amorphous InGaZnO4 (a-InGaZnO4), Ga atom (bonded to 4 O; 2.66 Å from the defect) at an O vacancy holding one H (charge -1; as H on metal; the missing O was bonded to 3 In and 1 Zn; nearest metals Zn at 1.7 Å, In at 2.0 Å, In at 2.3 Å, In at 2.3 Å and Zn at 3.0 Å) by r²SCAN (remark: not checked against measurements; a learned potential made the glass; it may ionize in a larger cell; metals trap two of the electrons, and in HSE06 such forms are almost never as stable as charge +1; without the cell's charged background, about 0.2 eV higher per unit of positive charge; with the core hole its sign may differ) → Ga 1s XPS binding energy shift (initial-state approximation) referenced to the mean of all Ga sites in the defect-free film 0.02 eV, defect-induced initial-state shift in the Ga 1s binding energy of the same atom 0.02 eV